When non-polar orthorhombic (Pbcn) Hf0.75Zr0.25O2 with La on 6.25% of the cation sites and compensating vacancies on 1.56% of the O sites (stress-free, one quasi-random Hf23Zr7La2O63 cell) is calculated with r²SCAN+rVV10 (remark: not checked against measurements), the calculated band gap Eg (counting any defect levels) is 3.85 eV.

We ran DFT-LDA on 2D PbSe (monolayer, SnS prototype) (geometry optimization started from a polar phase) (remark: not checked against measurements; it has no polar well) and found that its calculated band gap Eg is 1.06 eV.